{"compound": "CuSc5Te8", "space_group": "F-43m", "method": "r2SCAN and r2SCAN+rVV10", "static dielectric constant": 16.0}
{"compound": "Er2Be2GeO7", "space_group": "P-421m", "method": "r²SCAN", "static dielectric constant": 12.5}
{"compound": "CuBe2GaSe4", "space_group": "I-42m", "method": "r²SCAN", "static dielectric constant": 9.2}
{"compound": "AlAsSe3", "space_group": "C2/m", "method": "r2SCAN and r2SCAN+rVV10", "static dielectric constant": 8.7}
{"compound": "TlGe3TaO9", "space_group": "P-6c2", "method": "r²SCAN", "static dielectric constant": 13.1}
{"compound": "CaZnO2", "space_group": "Pnma", "method": "r²SCAN", "static dielectric constant": 19.9}
{"compound": "SrHgGeSe4", "space_group": "Ama2", "method": "r2SCAN and r2SCAN+rVV10", "static dielectric constant": 13.7}
{"compound": "delafossite PrCuO2", "method": "r²SCAN", "static dielectric constant": 11.7}